crystal & system & method & remark & result \\
\hline
regular Al-O bond near the interface of Al2O3 on Ge(001) & 0.9 Å into the amorphous Al2O3 from interface 1, the upper (001) face of Ge against Al2O3, total charge 0, reaction: Al-O + H2 → Al-H + H-O & r2SCAN+rVV10 & one path at one site in one model; the end is hardly a minimum; not checked against measurements & reverse reaction barrier 0.02 eV; energy difference between final and initial states, E$_f$ − E$_i$ 2.29 eV \\
α-cristobalite SiO2(101) with 4.9 F per nm² & ligand transfer F* + AlCl(CH3)2 → Cl* + AlF(CH3)2, which hands Cl to a top Si atom (originally bonded to 3 O and 1 F), 1.63 nm² cell & rev-vdW-DF2//r2SCAN+rVV10 & r2SCAN+rVV10 missed its lab check on barriers; a higher saddle may lie on the way; the by-product is still bonded; the saddle covers only part of the step & E$_{TS}$ − E$_{products}$(ads) 0.13 eV \\
Si(100)-(2×1), with one H on each dimer atom & etch step (*Ge)(*Si)(*SiH)SiF + HF(g) + H2O(g) → (*Si)(*SiH)SiF2 + *GeH + H2O(g) (HF breaking the Si-Ge back bond, with H2O as the proton's relay; Ge in place of one of the site's Si neighbours), 1.18 nm² cell & r2SCAN+rVV10 & this method missed its lab check on barriers; a higher saddle may lie on the way; the saddle covers only a later part of the step; the saddle covers only part of the step & E$_{TS}$ − E$_{products}$(ads) 1.23 eV \\
Si0.5Ge0.5(100)-(2×1), with one Cl on each dimer atom & etch step (*Ge)(*Si)(*SiCl)GeCl + HCl(g) → (*Ge)(*SiCl)GeCl2 + *SiH (HCl breaking the Ge-Si back bond), at the Ge that starts bonded to Cl at 2.16, Si at 2.41, Si at 2.47 and Ge at 2.44 Å, whose 2.41 Å bond breaks, 1.22 nm² cell & RPBE//r2SCAN+rVV10 & r2SCAN+rVV10 missed its lab check on barriers; a higher saddle may lie on the way; a lower path may exist; one random arrangement of the alloy; other bonds change too; the product probably lies well above its usual form & reverse barrier height 0.76 eV \\
regular Al-O bond near the interface of Al2O3 on Ga-terminated GaAs(001) & 1.2 Å into the amorphous Al2O3 from interface 1, the upper cation-terminated (001) face of GaAs against Al2O3, total charge 0, reaction: Al-O + HF → Al-F + H-O & RPBE & one path at one site in one model; the bonds that change differ from those named; may include a change elsewhere in the stack; not checked against measurements & reverse reaction barrier 1.41 eV \\
(0001) face of beta-Si$_3$N$_4$ carrying 6.0 NH$_2$ and 6.0 NH groups per square nanometer & etch step (*N)2(*NH)SiF + PF5(g) → (*N)2SiF2···*NH(PF4) (PF5 adding across the Si-N back bond (to *NH)), 1.50 nm² cell & HSE06-D3(BJ)//r2SCAN+rVV10 with a ωB97M-V cluster correction & r2SCAN+rVV10 missed its lab check on barriers; a higher saddle may lie on the way; other bonds change too; the saddle covers only a later part of the step; the saddle covers only part of the step & reverse barrier height 0.11 eV \\
vacant O site near the boundary between non-crystalline HfO$_2$ and non-crystalline InGaZnO$_4$ & 0.7 Å into the amorphous HfO2 from interface 2, total charge 0, reaction: the O vacancy + H2 → 2 H on its cations & r2SCAN+rVV10 & one path at one site in one model; a lower spin state wasn't relaxed; not checked against measurements & reverse reaction barrier 0.94 eV \\
O vacancy near the interface of the (001) face of monoclinic HfO$_2$ on amorphous SiO$_2$ & 1.5 Å into the monoclinic HfO2 from interface 1, total charge 0, reaction: the O vacancy + H2 → 2 H on its cations & r2SCAN+rVV10 & one path at one site in one model; the H2 is bound to the site; a doubtful saddle; no saddle lies above both ends; not checked against measurements & reverse reaction barrier 1.35 eV \\
O vacancy near the interface of a HfO$_2$ and SiO$_2$ bilayer on Si(001), HfO$_2$ outermost & 0.1 Å into the amorphous HfO2 from interface 2, the first interface of SiO2 with HfO2, total charge +1, reaction: H in the O vacancy → the vacancy + H on a nearby anion & HSE06 & one path at one site in one model; the products have a lower arrangement; not checked against measurements & reverse reaction barrier 0.56 eV; energy difference between final and initial states, E$_f$ − E$_i$ 1.31 eV \\
an O vacancy near the interface of Al2O3 on As-terminated In0.5Ga0.5As(001) & 1.0 Å into the amorphous Al2O3 from interface 1, the upper As-terminated (001) face of In0.5Ga0.5As against Al2O3, total charge 0, reaction: the O vacancy + H2 → 2 H on its cations & HISS & one path at one site in one model; the products have a lower arrangement; not checked against measurements & reverse reaction barrier 1.54 eV; energy difference between final and initial states, E$_f$ − E$_i$ -0.84 eV \\
Si dangling bond (backed by three N) near the interface of SiO2 on Si3N4 & 2.0 Å into the amorphous Si3N4 from interface 1, total charge 0, reaction: Si-H → bare Si + H on a nearby anion & r2SCAN & one path at one site in one model; the products have a lower arrangement; not checked against measurements & reverse reaction barrier 1.35 eV; energy difference between final and initial states, E$_f$ − E$_i$ 1.97 eV \\
2Si+1Al-backed N dangling-bond trap near Si$_3$N$_4$ on polar-face Al$_{0.25}$Ga$_{0.75}$N & 1.2 Å into the amorphous Si3N4 from interface 1, the metal face, (0001), of Al0.25Ga0.75N against Si3N4, total charge +1, reaction: N-H + H on an anion → bare N + H2 & r2SCAN & one path at one site in one model; an end point may not be fully relaxed; the end is hardly a minimum; more than one step, with one saddle converged; a lower spin state wasn't relaxed; no saddle lies above both ends; not checked against measurements & reverse reaction barrier 0.00 eV \\
hydroxylated α-Al2O3(0001), with 15.3 bridging OH per nm² & reaction O-H* + ZrCl4 → O-ZrCl3* + HCl (first ligand exchange), 1.37 nm² cell & r2SCAN+rVV10 & this method missed its lab check on barriers; other bonds change too & barrier for the back reaction of the adsorbed products 0.84 eV \\
vacant O site near the boundary between non-crystalline HfO$_2$ and non-crystalline InGa$_3$Zn$_2$O$_8$ & 0.7 Å into the amorphous InGa3Zn2O8 from interface 2, total charge +2, reaction: H in the O vacancy + H on a nearby anion → the vacancy + H2 & r2SCAN & one path at one site in one model; not checked against measurements & reverse reaction barrier 0.19 eV \\
otherwise clean Ge(001)-2×1 in which the first atom's dimer partner is one C atom & reaction H* + H* → H2(g) (recombinative desorption) at neighbouring atoms of two dimers in one row (Ge-H and Ge-H), 2.56 nm² cell & r2SCAN+rVV10 & this method missed its lab check on barriers; a spin crossing wasn't calculated; a structure isn't fully relaxed; its electronic state is in doubt & barrier for the back reaction of the adsorbed products 0.40 eV \\
a regular In-O bond near the interface of amorphous Al2O3 on amorphous InGaZnO4 & 3.3 Å into the amorphous InGaZnO4 from interface 2, total charge 0, reaction: In-O + H2 → In-H + H-O & r2SCAN & one path at one site in one model; may include a change elsewhere in the stack; the products have a lower arrangement; not checked against measurements & reverse reaction barrier 0.21 eV; energy difference between final and initial states, E$_f$ − E$_i$ 0.80 eV \\